Calculated properties

We ran MS0 on a Na_{Mg} center in magnesium gold bismuth telluride MgAuBiTe3 (space group P21/m, #11) (1 in 4) and found that its density of states within about 0.4 eV of the Fermi energy is 0.125 states/eV per atom.
When the (101) surface of WAl (space group P4/nmm) (11.3 Å film) is calculated with HSE06, the calculated band gap is 0.00 eV.